{"formula": "AsP3", "sg": "R3", "case": "As_i^{0}, supercell of 36 atoms", "xc": "DFT (r2SCAN)", "largest host-atom relaxation distance [Å]": 2.090}